Crystal  Space group  Case  Functional  Remark  Result
Zr5Ni2Pt  P-4m2  -  SevenNet-0 (machine-learned potential)  -  enthalpy of formation -0.3 eV atom⁻¹
SrIrCuO5  C2/c  -  DFT (r2SCAN)  -  net spin moment 0.3 μ_B/atom
PtPbAsO6  P312  -  HSEsol  -  density of states N(E) averaged over approximately E_F ± 0.4 eV 0.229 states/eV per atom
Y2MnZrS6  R3  neutral Zr on the Y site (site 2 of 2), 30-site supercell  DFT (r2SCAN)  doubtful  M_tot per cell 14 μ_B
Sc5TiAs6  C2/m  (010) surface, 17.0 Å film  MACE-MPA-0 (machine-learned potential)  -  specific surface energy 1.2 J/m²
Sc4TiO4Se4  C2/m  (110) surface, 10.1 Å film  DFT (r2SCAN)  -  specific surface energy 0.7 J/m²
SnGe2Te3  Cm  C substituting for Ge (site 4 of 4), 1 in 12  PET-OMAD-S (machine-learned potential)  -  substitution energy 4.3 eV
(1 1 1)-oriented Mn3Pt surface  Pm-3m  slab thickness = 4.1 Å  DFT (r2SCAN)  -  net spin moment 2.2 μ_B/atom
Sr2CoCuP2  P-6m2  neutral P-on-Cu antisite, 24-atom cell, from the pure elements  DFT (PBEsol)  -  E_form 0.4 eV
Cr2Pd9Sb  P4/mmm  neutral interstitial C atom, 24-site supercell  hybrid DFT (HSE06)  -  density of states N(E) averaged over approximately E_F ± 0.4 eV 0.357 states/eV per atom; spin polarisation of the electronic states near the Fermi level 28.94 %; M_tot per cell 15.2 μ_B; largest on-site spin moment 3.662 μ_B
Ga5Ge  Cmmm  -  PET-MAD-S 1.6 (machine-learned potential)  -  mean atomic volume 18 A^3/atom
Sc4Ru2PdGa  R-3m  Ir at the Ru position, substituted fraction x = 1/8  BEEF-vdW  -  density of states N(E) averaged over approximately E_F ± 0.4 eV 0.551 states/eV per atom